Within transition-state theory on r2SCAN+rVV10, one Ne atom in a-Ga2O3 (at one cell's bottleneck, in a ring of 5 Ga and 5 O atoms, centred 1.47 Å from the nearest atom of the undisturbed glass, closest contact Ne to O 2.34 Å) (remark: not checked against measurements; a learned potential made the glass; bonds of the glass change; uncertain by an order of magnitude or more; a real film may be far more permeable) is found to have a log10 of the permeability in mol/(m s Pa) (that cell's, dilute gas, 25 °C) of -48.9, a log10 of the permeability in mol/(m s Pa) (that cell's, dilute gas, 200 °C) of -36.1 and a log10 of the permeability in mol/(m s Pa) (that cell's, dilute gas, 400 °C) of -29.5.